DFT results

crystal & symmetry & system & theory & remark & substitution energy E_sub [eV] \\
\hline
CaNb6Sn6 & P6/mmm, No. 191 & Ga substitutional on Sn (site 1 of 3), 1 out of 12 & r2SCAN & - & 0.4 \\
Au5Al2 & P-1 & Zn substituting for Al, 1 in 8 & PBEsol & - & 0.5 \\
Sc2Pd5Al & Pbam, No. 55 & W substitutional on Sc, 1 out of 8 & PBEsol & - & 4.2 \\
YIrZn & P31m, No. 157 & Cd substitutional on Zn, 1 out of 9 & SCAN+rVV10 & doubtful: it includes the strain energy of another functional's geometry & 0.5 \\
Cu2Al3 & P-3m1, No. 164 & Ir substitutional on Al (11-fold site), 1 out of 18 & optB86b-vdW & doubtful: it includes the strain energy of another functional's geometry & -1.4 \\
CdSiN2 & Pna21, No. 33 & P substitutional on N (site 2 of 2), 1 out of 16 & r2SCAN & - & 2.2 \\
orthorhombic lanthanum indate & Pnma, No. 62 & Rh substitutional on In, 1 out of 8 & optB86b-vdW & doubtful: it includes the strain energy of another functional's geometry & 2.1 \\
NbWV2O8 & Cm, No. 8 & Cl substitutional on O (site 4 of 8), 1 out of 24 & r2SCAN & - & 3.6 \\